Relaxed structures from a DFT study of these cases:
- an O vacancy with added NH near the interface of amorphous SiO2 on β-Ga2O3(-201)
- an O vacancy near the interface of amorphous SiO2 on β-Ga2O3(-201)

They can include metastable forms and reference structures, such as a clean host or a free molecule. Learned potentials proposed many of the starting structures, and made any amorphous part.

A periodic cell (Ga60HNO155Si33, charge +2), relaxed in r2SCAN:
250
Lattice="10.5862 0 0 0.3246 10.5813 0 0 0 27.0751" pbc="T T T"
Ga 4.103 6.823 0.291
Ga 7.998 0.587 0.372
Ga 10.27 2.883 0.615
Ga 1.764 4.758 0.678
O 9.782 1.105 0.852
O 3.519 5.155 0.863
O 5.827 7.157 0.903
O 8.056 9.39 0.901
O 1.424 3.032 1.142
O 8.979 6.533 1.054
O 2.071 0.342 1.229
Ga 6.381 8.828 1.292
O 10.771 8.881 1.264
O 6.943 1.634 1.42
O 3.04 7.989 1.375
O 4.124 2.38 1.505
O 6.297 4.468 1.485
O 5.143 10.102 1.515
O 9.078 3.846 1.571
O 0.845 5.962 1.697
Ga 4.544 4.108 2.241
Ga 0.153 0.067 2.274
Ga 7.463 3.22 2.313
Ga 6.6 6.117 2.34
Ga 9.045 8.44 2.26
Ga 5.332 1.185 2.351
Ga 2.453 2.076 2.417
Ga 1.482 7.541 2.418
Ga 3.528 9.595 2.396
Ga 9.704 5.447 2.529
O 7.207 7.982 2.973
O 0.794 1.5 3.336
O 1.72 9.302 3.326
O 9.536 10.031 3.269
O 2.989 3.657 3.417
O 7.961 5.287 3.447
O 5.091 5.669 3.397
O 10.048 7.268 3.416
O 3.505 0.74 3.452
O 5.778 2.869 3.455
O 6.369 0.091 3.648
O 8.53 2.264 3.667
O 10.715 4.369 3.747
O 4.537 8.533 3.674
O 2.32 6.526 3.792
Ga 8.048 0.578 4.168
Ga 10.232 2.667 4.201
Ga 1.843 4.809 4.231
Ga 6.201 9.025 4.247
Ga 4.044 6.869 4.259
Ga 1.55 9.402 5.214
Ga 3.418 0.918 5.297
Ga 5.6 3.059 5.269
Ga 7.786 5.197 5.289
Ga 9.95 7.296 5.277
O 5.097 1.389 5.882
O 7.286 3.53 5.875
O 9.465 5.635 5.912
O 1.036 7.755 5.867
O 3.22 9.825 5.853
O 0.061 0.013 6.011
O 7.898 0.686 6.049
O 6.594 6.388 6.022
O 8.74 8.482 5.996
O 2.263 2.121 6.08
O 10.096 2.788 6.076
O 4.442 4.236 6.078
O 1.684 4.899 6.1
O 3.859 7.013 6.107
O 6.025 9.14 6.077
Ga 9.405 10.012 7.024
Ga 6.11 0.328 7.103
Ga 0.701 1.536 7.071
Ga 8.314 2.428 7.066
Ga 2.895 3.651 7.104
Ga 10.516 4.522 7.105
Ga 5.063 5.766 7.087
Ga 2.09 6.649 7.08
Ga 7.215 7.895 7.083
Ga 4.242 8.777 7.104
O 9.504 1.187 8.089
O 3.283 5.395 8.116
O 0.551 6.055 8.145
O 5.463 7.524 8.088
O 2.701 8.174 8.127
O 7.625 9.642 8.072
O 4.87 10.323 8.123
O 6.791 1.839 8.167
O 1.108 3.291 8.154
O 8.963 3.916 8.177
O 1.697 0.47 8.324
O 6.096 4.704 8.33
O 8.239 6.808 8.329
O 10.412 8.938 8.269
O 3.919 2.603 8.376
Ga 9.947 7.256 8.819
Ga 3.379 0.93 8.925
Ga 5.611 3.029 8.938
Ga 7.786 5.116 8.892
Ga 1.522 9.37 8.854
Ga 9.346 1.313 9.924
Ga 5.278 7.629 9.928
Ga 7.431 9.8 9.916
Ga 0.941 3.407 10.02
Ga 3.125 5.498 9.956
O 9.137 10.227 10.438
O 4.813 5.947 10.492
O 6.971 8.098 10.471
O 0.41 1.752 10.588
O 2.62 3.858 10.616
O 9.824 7.299 10.69
O 4.176 8.85 10.694
O 1.327 9.406 10.701
O 5.981 0.365 10.767
O 3.146 1.107 10.764
O 5.62 3.187 10.802
O 7.663 5.172 10.778
O 2.042 6.729 10.807
O 10.354 4.559 10.927
O 8.328 2.268 11.27
Ga 8.012 7.005 11.585
Ga 10.226 9.154 11.608
Ga 0.479 6.157 11.698
Ga 5.778 4.857 11.751
Ga 2.672 8.324 11.764
Ga 4.638 10.46 11.847
Ga 1.468 0.682 11.896
Ga 6.445 1.813 11.967
Ga 3.54 2.757 11.968
Ga 8.783 4.105 11.986
O 8.681 8.6 12.527
O 6.385 6.401 12.622
O 10.386 0.141 12.653
O 2.938 9.972 12.682
O 4.769 1.554 12.762
O 4.236 4.34 12.8
O 0.723 7.854 12.841
Ga 9.145 1.397 12.939
O 1.936 2.282 12.924
O 8.982 5.93 12.942
O 1.389 5.133 13.034
N 5.699 9.371 13.041
O 3.641 7.223 13.088
O 6.985 3.67 13.155
O 7.499 0.748 13.348
O 9.698 3.088 13.368
Ga 3.096 5.557 13.479
Ga 7.506 9.52 13.542
Ga 5.429 7.606 13.619
Ga 0.852 3.5 13.773
Si 8.408 6.555 14.415
O 7.298 7.785 14.534
Si 0.546 7.919 14.476
Si 6.983 3.857 14.816
O 9.75 7.26 15.026
O 0.866 9.418 14.953
O 1.669 6.934 15.119
O 7.804 5.234 15.156
H 3.635 7.528 15.174
O 4.588 7.57 15.404
O 7.639 2.547 15.512
O 5.488 4.005 15.474
O 0.775 4.215 15.46
O 9.25 0.406 15.633
O 3.177 5.217 15.623
Si 1.522 5.531 15.967
Si 0.486 10.471 16.121
O 1.146 1.177 16.323
Si 8.107 1.294 16.411
O 3.201 2.837 16.417
Si 4.176 4.116 16.399
O 6.843 0.401 16.916
Si 4.771 8.207 16.924
O 3.801 9.499 16.955
O 6.32 8.572 17.133
Si 2.081 2.082 17.324
O 0.974 5.955 17.399
O 0.522 9.578 17.452
O 8.916 1.767 17.712
O 4.479 4.616 17.913
O 4.202 7.17 18.008
Si 6.731 9.869 18.04
O 8.075 4.18 18.174
O 3.002 1.196 18.301
O 1.237 3.038 18.32
Si 3.756 10.252 18.418
O 6.462 6.188 18.75
O 9.139 6.466 18.681
Si 4.868 5.928 18.821
Si 10.761 6.312 18.775
Si 8.434 2.769 18.872
O 5.337 10.19 18.867
Si 0.964 9.261 18.98
O 7.961 9.54 19.032
Si 7.886 5.513 19.081
O 2.539 9.554 19.237
O 0.755 7.703 19.307
O 7.062 2.213 19.539
Si 0.596 3.5 19.755
O 0.518 5.113 19.782
O 10.499 10.149 19.841
O 9.687 2.885 19.881
O 4.312 5.917 20.33
Si 8.964 9.822 20.294
O 7.842 5.038 20.622
Si 6.914 1.603 21.048
O 8.044 0.468 21.129
O 1.416 3.078 21.056
O 5.444 0.972 21.26
O 9.09 8.572 21.314
O 3.304 10.353 21.741
Si 7.281 4.4 22.012
Si 4.375 5.622 21.953
O 7.328 2.783 22.06
Si 4.131 0.872 22.199
O 5.713 4.748 22.182
O 3.524 2.346 22.282
O 3.001 4.847 22.34
Si 2.311 3.384 22.369
O 0.884 8.835 22.53
Si 9.825 8.686 22.767
Si 2.156 9.828 22.83
O 4.509 6.918 22.921
O 8.269 4.967 23.145
O 1.17 0.626 23.325
O 9.276 10.04 23.489
O 9.329 7.381 23.589
O 4.612 0.502 23.694
O 1.412 3.151 23.727
O 3.063 9.232 24.025
Si 8.269 6.254 24.122
O 6.732 6.675 24.248
Si 0.889 1.768 24.406
Si 5.213 7.19 24.393
O 5.499 8.761 24.738
Si 4.406 9.918 24.661
O 9.899 1.632 24.77
Si 8.983 0.26 24.89
O 8.714 5.808 25.597
O 4.274 6.629 25.573
O 7.658 0.721 25.664
O 1.635 1.472 25.837
O 9.916 9.704 25.906
O 4.066 10.535 26.124
O 0.244 7.228 26.309
O 1.799 9.397 26.331
Si 2.239 0.201 26.661
O 10.713 4.627 26.704
Si 9.79 6.04 26.75
Si 0.37 8.785 26.68

A periodic cell (Ga60HNO155Si33, charge +2), relaxed in r2SCAN:
250
Lattice="10.5862 0 0 0.3246 10.5813 0 0 0 27.0751" pbc="T T T"
Ga 4.102 6.828 0.304
Ga 7.996 0.596 0.367
Ga 10.272 2.89 0.62
Ga 1.762 4.766 0.683
O 9.778 1.115 0.855
O 3.517 5.16 0.874
O 5.825 7.166 0.911
O 8.054 9.401 0.909
O 1.426 3.04 1.145
O 8.981 6.533 1.055
O 2.074 0.351 1.225
Ga 6.378 8.839 1.299
O 10.769 8.888 1.268
O 6.941 1.649 1.418
O 3.039 7.996 1.382
O 4.125 2.392 1.517
O 6.296 4.478 1.5
O 5.139 10.117 1.511
O 9.079 3.854 1.577
O 0.846 5.976 1.703
Ga 0.151 0.081 2.276
Ga 7.466 3.23 2.326
Ga 4.539 4.122 2.25
Ga 9.042 8.461 2.272
Ga 5.335 1.194 2.361
Ga 2.45 2.087 2.423
Ga 6.598 6.132 2.354
Ga 1.47 7.562 2.425
Ga 3.526 9.609 2.398
Ga 9.701 5.459 2.538
O 7.205 7.994 2.98
O 0.793 1.515 3.338
O 1.721 9.322 3.328
O 9.537 10.047 3.276
O 2.987 3.672 3.421
O 5.084 5.682 3.403
O 10.046 7.284 3.419
O 3.509 0.759 3.457
O 5.788 2.878 3.466
O 7.958 5.299 3.454
O 6.375 0.098 3.646
O 8.535 2.273 3.671
O 0.134 4.378 3.743
O 4.54 8.546 3.672
O 2.316 6.541 3.795
Ga 8.05 0.59 4.186
Ga 10.234 2.682 4.216
Ga 1.842 4.822 4.247
Ga 4.042 6.887 4.27
Ga 6.201 9.037 4.261
Ga 1.548 9.434 5.221
Ga 3.419 0.947 5.307
Ga 5.6 3.087 5.284
Ga 7.784 5.227 5.302
Ga 9.945 7.327 5.287
O 3.224 9.849 5.847
O 5.101 1.412 5.883
O 7.29 3.554 5.875
O 9.469 5.658 5.902
O 1.042 7.777 5.855
O 0.057 0.045 6.013
O 6.588 6.42 6.023
O 8.735 8.517 5.995
O 7.894 0.719 6.06
O 2.263 2.151 6.083
O 10.095 2.818 6.085
O 4.44 4.263 6.084
O 1.686 4.925 6.108
O 3.855 7.035 6.112
O 6.023 9.166 6.085
Ga 9.4 10.044 7.04
Ga 6.11 0.363 7.124
Ga 0.701 1.567 7.084
Ga 8.308 2.465 7.088
Ga 2.895 3.678 7.124
Ga 10.51 4.554 7.115
Ga 5.061 5.796 7.105
Ga 2.089 6.673 7.095
Ga 7.213 7.925 7.101
Ga 4.245 8.805 7.11
O 9.505 1.223 8.094
O 3.286 5.42 8.128
O 0.544 6.089 8.138
O 5.457 7.552 8.097
O 2.698 8.21 8.118
O 7.625 9.68 8.083
O 4.867 10.354 8.122
O 6.783 1.877 8.185
O 1.112 3.325 8.159
O 8.957 3.954 8.184
O 1.702 0.498 8.325
O 6.101 4.727 8.33
O 8.247 6.83 8.317
O 10.418 8.957 8.256
O 3.926 2.622 8.385
Ga 9.945 7.284 8.841
Ga 3.382 0.951 8.949
Ga 7.781 5.155 8.921
Ga 1.519 9.4 8.856
Ga 5.607 3.069 8.979
Ga 9.349 1.36 9.935
Ga 5.282 7.671 9.949
Ga 7.445 9.837 9.942
Ga 0.954 3.449 10.028
Ga 3.14 5.525 9.982
O 6.982 8.127 10.441
O 9.165 10.258 10.411
O 4.833 5.976 10.486
O 0.425 1.789 10.576
O 2.645 3.871 10.616
O 2.023 6.773 10.743
O 9.822 7.335 10.701
O 4.188 8.924 10.685
O 1.331 9.434 10.699
O 5.993 0.392 10.814
O 3.166 1.112 10.785
O 5.614 3.252 10.839
O 7.655 5.221 10.8
O 10.357 4.598 10.914
O 8.328 2.313 11.261
Ga 7.994 7.058 11.614
Ga 10.224 9.185 11.62
Ga 0.5 6.185 11.7
Ga 2.677 8.351 11.726
Ga 5.755 4.936 11.831
Ga 1.468 0.743 11.887
Ga 4.7 10.469 11.873
Ga 6.456 1.875 11.984
Ga 3.541 2.858 12.043
Ga 8.783 4.149 11.982
O 8.631 8.683 12.481
O 10.394 0.18 12.646
O 6.358 6.536 12.624
O 2.937 10.027 12.653
O 4.762 1.621 12.769
O 0.71 7.87 12.828
O 1.937 2.317 12.93
O 4.201 4.461 12.861
O 8.978 5.963 12.945
Ga 9.149 1.428 12.965
O 1.437 5.156 13.003
O 3.631 7.296 12.996
O 6.973 3.715 13.166
O 7.498 0.785 13.332
O 9.701 3.127 13.347
N 5.608 9.52 13.388
Ga 7.488 9.549 13.587
Ga 3.085 5.712 13.661
Ga 5.357 7.66 13.729
Ga 0.855 3.555 13.757
H 5.191 10.03 14.171
Si 8.449 6.559 14.441
O 7.414 7.833 14.542
Si 0.585 7.888 14.47
Si 6.991 3.866 14.839
O 0.903 9.387 14.936
O 1.691 6.848 15.046
O 9.809 7.222 15.053
O 7.82 5.242 15.168
O 4.825 7.192 15.399
O 7.658 2.538 15.498
O 5.502 3.976 15.499
O 0.739 4.203 15.459
O 9.262 0.387 15.578
O 3.146 5.15 15.667
Si 1.509 5.499 15.98
Si 0.49 10.442 16.092
O 1.145 1.148 16.276
Si 8.107 1.254 16.375
O 3.236 2.776 16.392
Si 4.184 4.078 16.417
O 6.858 0.323 16.842
Si 4.853 7.999 16.765
O 3.913 9.351 16.808
O 6.386 8.456 17.113
Si 2.121 2.002 17.284
O 0.949 5.967 17.384
O 0.5 9.549 17.425
O 8.91 1.706 17.688
O 4.476 4.549 17.941
O 4.239 7.118 17.99
Si 6.76 9.772 17.974
O 3.035 1.046 18.182
O 8.113 4.138 18.164
O 1.307 2.957 18.312
Si 3.812 10.098 18.267
O 9.136 6.426 18.709
Si 8.457 2.718 18.85
Si 4.864 5.887 18.82
O 6.465 6.107 18.793
Si 10.755 6.277 18.78
O 5.369 10.108 18.794
Si 0.989 9.212 18.938
O 8.008 9.518 18.978
Si 7.897 5.452 19.093
O 2.584 9.438 19.117
O 0.743 7.668 19.314
O 7.077 2.19 19.525
Si 0.631 3.438 19.722
O 0.542 5.051 19.745
O 9.725 2.814 19.843
O 10.546 10.111 19.828
Si 8.996 9.792 20.249
O 4.294 5.889 20.331
O 7.885 4.957 20.632
Si 6.917 1.554 21.019
O 1.44 3.03 21.038
O 8.061 0.43 21.093
O 5.441 0.923 21.217
O 9.095 8.549 21.287
O 3.28 10.307 21.721
Si 4.377 5.584 21.941
Si 7.284 4.339 22.01
O 7.308 2.721 22.062
Si 4.131 0.812 22.159
O 5.723 4.721 22.169
O 3.527 2.285 22.299
O 3.015 4.795 22.346
Si 2.321 3.336 22.357
O 0.868 8.801 22.536
Si 9.807 8.655 22.747
Si 2.143 9.79 22.82
O 4.501 6.872 22.931
O 8.25 4.91 23.165
O 1.169 0.586 23.336
O 9.249 9.999 23.488
O 4.64 0.415 23.644
O 9.307 7.344 23.563
O 1.405 3.119 23.709
O 3.054 9.192 24.015
Si 8.259 6.217 24.113
O 6.724 6.647 24.257
Si 0.871 1.745 24.391
Si 5.201 7.146 24.397
Si 4.392 9.885 24.647
O 9.877 1.614 24.737
O 5.468 8.713 24.787
Si 8.967 0.241 24.874
O 8.711 5.797 25.597
O 4.264 6.588 25.587
O 7.647 0.704 25.66
O 1.596 1.469 25.842
O 9.918 9.71 25.909
O 4.051 10.553 26.09
O 0.239 7.23 26.31
O 1.803 9.39 26.338
Si 2.23 0.206 26.654
O 10.714 4.632 26.712
Si 9.785 6.042 26.747
Si 0.368 8.787 26.681

A periodic cell (Ga60HNO155Si33, charge +3, net moment 1 μB), relaxed in r2SCAN:
250
Lattice="10.5862 0 0 0.3246 10.5813 0 0 0 27.0751" pbc="T T T"
Ga 4.108 6.813 0.275
Ga 8.002 0.579 0.357
Ga 10.284 2.882 0.584
Ga 1.767 4.764 0.681
O 9.779 1.109 0.855
O 3.527 5.149 0.886
O 5.824 7.152 0.904
O 8.057 9.388 0.904
O 1.441 3.029 1.138
O 8.98 6.534 1.054
O 2.084 0.367 1.226
Ga 6.383 8.819 1.272
O 10.773 8.885 1.261
O 6.93 1.617 1.413
O 3.045 7.985 1.365
O 4.155 2.388 1.546
O 6.288 4.471 1.492
O 5.151 10.106 1.513
O 9.093 3.839 1.556
O 0.848 5.965 1.696
Ga 0.134 0.058 2.265
Ga 7.464 3.22 2.252
Ga 4.561 4.209 2.292
Ga 6.627 6.117 2.329
Ga 9.048 8.427 2.252
Ga 5.394 1.114 2.417
Ga 1.485 7.542 2.413
Ga 3.525 9.589 2.372
Ga 2.377 2.068 2.46
Ga 9.709 5.445 2.521
O 7.212 7.973 2.969
O 0.757 1.492 3.349
O 1.729 9.309 3.317
O 9.536 10.021 3.272
O 3.513 0.776 3.432
O 5.689 2.828 3.432
O 2.993 3.656 3.384
O 7.974 5.289 3.444
O 5.118 5.699 3.433
O 10.057 7.268 3.414
O 6.388 0.059 3.682
O 8.49 2.267 3.652
O 0.139 4.361 3.73
O 4.537 8.552 3.674
O 2.333 6.52 3.779
Ga 8.068 0.569 4.181
Ga 10.188 2.682 4.191
Ga 1.844 4.812 4.227
Ga 4.041 6.894 4.27
Ga 6.216 8.986 4.261
Ga 1.541 9.399 5.208
Ga 3.413 0.911 5.297
Ga 5.576 3.046 5.267
Ga 7.771 5.2 5.281
Ga 9.942 7.296 5.274
O 7.264 3.525 5.846
O 3.214 9.82 5.846
O 5.09 1.375 5.884
O 9.453 5.633 5.903
O 1.032 7.752 5.863
O 0.051 0.008 6.008
O 6.585 6.388 6.032
O 8.733 8.48 6.001
O 7.894 0.685 6.052
O 2.255 2.116 6.071
O 10.076 2.789 6.066
O 4.427 4.227 6.076
O 1.678 4.897 6.09
O 3.852 7.013 6.117
O 6.019 9.129 6.086
Ga 9.399 10.009 7.031
Ga 6.105 0.321 7.109
Ga 0.686 1.534 7.06
Ga 8.296 2.431 7.055
Ga 2.883 3.644 7.103
Ga 10.501 4.524 7.089
Ga 5.054 5.76 7.091
Ga 2.079 6.646 7.082
Ga 7.209 7.891 7.098
Ga 4.236 8.77 7.107
O 9.492 1.191 8.079
O 1.098 3.296 8.136
O 3.273 5.381 8.113
O 0.54 6.05 8.138
O 5.451 7.524 8.105
O 2.695 8.17 8.135
O 7.623 9.643 8.076
O 4.862 10.312 8.132
O 6.781 1.842 8.161
O 8.946 3.918 8.167
O 1.682 0.472 8.323
O 6.082 4.7 8.332
O 8.23 6.812 8.343
O 10.409 8.937 8.28
O 3.904 2.588 8.393
Ga 9.942 7.252 8.823
Ga 3.364 0.913 8.926
Ga 5.602 3.024 8.945
Ga 7.772 5.118 8.895
Ga 1.518 9.37 8.852
Ga 9.303 1.337 9.908
Ga 5.254 7.652 9.942
Ga 7.437 9.808 9.92
Ga 0.922 3.44 9.994
Ga 3.125 5.465 9.952
O 9.144 10.237 10.431
O 0.381 1.783 10.543
O 4.785 5.971 10.504
O 6.94 8.127 10.497
O 2.616 3.824 10.614
O 5.991 0.408 10.74
O 9.821 7.318 10.694
O 4.138 8.879 10.727
O 1.353 9.418 10.721
O 3.107 1.028 10.789
O 5.612 3.214 10.804
O 7.652 5.19 10.781
O 2.007 6.691 10.775
O 10.334 4.566 10.913
O 8.316 2.28 11.269
Ga 7.996 7.022 11.594
Ga 10.216 9.162 11.609
Ga 0.443 6.15 11.712
Ga 2.646 8.231 11.721
Ga 1.397 0.767 11.82
Ga 5.763 4.883 11.753
Ga 4.755 10.47 11.807
Ga 6.448 1.858 11.977
Ga 3.535 2.778 12.01
Ga 8.766 4.112 11.984
O 8.681 8.612 12.531
O 10.386 0.161 12.639
O 6.381 6.411 12.63
O 2.906 9.997 12.638
O 4.756 1.563 12.742
O 4.224 4.367 12.812
O 0.754 7.865 12.833
O 1.919 2.279 12.924
O 8.998 5.94 12.933
Ga 9.131 1.402 12.966
O 1.387 5.132 13.025
O 3.625 7.243 13.087
N 5.698 9.376 13.093
O 6.984 3.665 13.154
O 7.487 0.748 13.345
O 9.695 3.094 13.359
Ga 3.082 5.574 13.519
Ga 5.433 7.603 13.644
Ga 7.516 9.516 13.575
Ga 0.842 3.511 13.781
Si 8.426 6.558 14.417
O 7.316 7.781 14.548
Si 0.57 7.925 14.474
Si 6.997 3.855 14.821
O 0.911 9.428 14.936
O 9.772 7.272 15.014
O 7.831 5.228 15.145
O 1.686 6.928 15.113
H 3.636 7.492 15.213
O 4.594 7.546 15.416
O 7.654 2.541 15.505
O 5.504 4.015 15.475
O 0.775 4.223 15.463
O 9.272 0.408 15.612
O 3.183 5.216 15.622
Si 1.527 5.531 15.982
Si 0.506 10.474 16.118
O 1.168 1.176 16.316
Si 8.128 1.29 16.409
O 3.215 2.838 16.398
Si 4.19 4.115 16.402
O 6.868 0.389 16.905
Si 4.787 8.197 16.935
O 3.814 9.488 16.948
O 6.336 8.564 17.121
Si 2.105 2.082 17.32
O 0.982 5.967 17.405
O 0.53 9.57 17.44
O 8.946 1.765 17.701
O 4.481 4.614 17.915
O 4.215 7.166 18.021
Si 6.749 9.86 18.032
O 8.109 4.176 18.175
O 3.036 1.198 18.285
O 1.264 3.041 18.312
Si 3.771 10.25 18.411
O 6.476 6.173 18.744
O 9.154 6.464 18.697
Si 4.882 5.921 18.831
Si 10.774 6.314 18.792
Si 8.468 2.764 18.87
O 5.353 10.178 18.856
Si 0.969 9.265 18.977
O 7.976 9.526 19.021
Si 7.901 5.505 19.087
O 2.544 9.569 19.227
O 0.77 7.708 19.312
O 7.092 2.204 19.527
Si 0.628 3.495 19.755
O 0.546 5.109 19.787
O 10.499 10.153 19.832
O 9.721 2.874 19.879
O 4.328 5.912 20.34
Si 8.967 9.813 20.292
O 7.848 5.028 20.626
Si 6.914 1.602 21.036
O 1.467 3.063 21.042
O 8.021 0.444 21.131
O 5.423 1.012 21.227
O 9.104 8.561 21.308
O 3.297 10.368 21.747
Si 7.286 4.391 22.016
Si 4.385 5.62 21.964
O 7.336 2.775 22.054
Si 4.142 0.869 22.206
O 5.721 4.744 22.197
O 3.011 4.843 22.349
O 3.524 2.332 22.383
Si 2.318 3.382 22.383
O 0.889 8.837 22.533
Si 9.832 8.678 22.763
Si 2.156 9.835 22.834
O 4.517 6.918 22.934
O 8.27 4.96 23.152
O 1.161 0.624 23.346
O 9.271 10.029 23.486
O 9.34 7.374 23.59
O 4.684 0.431 23.663
O 1.377 3.166 23.719
O 3.067 9.24 24.029
Si 8.274 6.252 24.12
O 6.743 6.693 24.254
Si 0.858 1.784 24.398
Si 5.212 7.168 24.412
Si 4.411 9.914 24.667
O 9.867 1.642 24.758
O 5.461 8.727 24.845
Si 8.969 0.259 24.876
O 8.718 5.803 25.598
O 4.276 6.552 25.573
O 7.642 0.708 25.659
O 1.582 1.5 25.852
O 9.917 9.719 25.908
O 3.724 0.024 26.1
O 0.247 7.234 26.311
O 1.803 9.409 26.337
Si 2.22 0.228 26.646
O 0.142 4.629 26.702
Si 9.794 6.043 26.744
Si 0.371 8.792 26.672
